{"compound": "ordered Cd0.5Zn0.5TiO3", "space_group": "#146", "system": "+1% isotropic strain within the (0001) plane", "method": "DFT-LDA", "energy relative to the unstrained cell [meV/atom]": 2.634, "mean in-plane stress, positive in tension [GPa]": 3.933}
{"compound": "cesium rubidium tin fluoride (CsRbSnF6)", "space_group": "#156", "system": "-1% isotropic strain within the (10-10) plane", "method": "GLLB-SC", "calculated band gap [eV]": 9.44}
{"compound": "TiSnSi2O8", "space_group": "Pm", "method": "MACE-MPA-0 (machine-learned potential)", "bulk modulus [GPa]": 223}
{"compound": "Sb", "space_group": "R-3m", "method": "vdW-DF", "calculated band gap [eV]": 0.00, "experiment": "Sb (amorphous): band gap 0.1 eV"}
{"compound": "strontium peroxide", "space_group": "#139", "system": "in the unit cell of BaO2", "method": "HSE06@PBE", "calculated band gap [eV]": 4.63}
{"compound": "Nb-Ni-Ga compound NbNi9Ga2", "space_group": "#123", "system": "-2% isotropic strain within the (001) plane", "method": "DFT (PBEsol)", "lattice constant a [Å]": 3.505, "lattice constant c [Å]": 10.83, "density [g/cm³]": 9.496, "mean distance to the nearest neighbour [Å]": 2.477, "shortest distance from Nb to its first shell of neighbours [Å]": 2.478, "longest distance from Nb to its first shell of neighbours [Å]": 2.540}
{"compound": "Co-Ni-Cu-Al compound Co2NiCu2Al5", "space_group": "#99", "system": "-0.75% isotropic strain within the (001) plane", "method": "DFT (PBEsol)", "volume [Å³/atom]": 11.9}
{"compound": "ordered Ga0.5Al0.5As0.5Sb0.5", "space_group": "#160", "method": "HSE06@PBE", "calculated band gap [eV]": 0.84}
{"compound": "chalcopyrite zinc germanium arsenide", "method": "DFT (PBEsol)", "bulk modulus [GPa]": 68}
{"compound": "Fe-Pd-In compound Fe6Pd7In13", "space_group": "#148", "method": "DFT (PBE)", "volume [Å³/atom]": 17.9}
{"compound": "Fe4WTeO12", "space_group": "#65", "method": "PET-OMat-S (machine-learned potential)", "lowest optical phonon at the zone centre (negative if imaginary) [cm⁻¹]": 57.94}
{"compound": "HfTiO4", "space_group": "P21212", "system": "+4.5% shear strain between [100] and [010]", "method": "HSE06 hybrid DFT", "calculated smallest direct gap [eV]": 4.286}
{"compound": "L12 LaPd3", "method": "DFT (PBE)", "remark": "doubtful", "density of states within about 0.2 eV of the Fermi level [states/eV per atom]": 0.250, "mean Fermi velocity [10⁵ m/s]": 7.238}
{"compound": "ordered K0.5Li0.5BiO3", "space_group": "#146", "method": "PW91", "calculated band gap [eV]": 0.34}
{"compound": "cadmium zinc telluride (Cd2ZnTe3)", "space_group": "#36", "system": "-1% isotropic strain within the (010) plane", "method": "DFT (PBEsol)", "mean electron mass [m_e]": 0.07}
{"compound": "barium scandium iridium silicide (BaScIr6Si4)", "space_group": "#191", "method": "PET-OMat-S (machine-learned potential)", "energy of formation [eV/atom]": -0.67}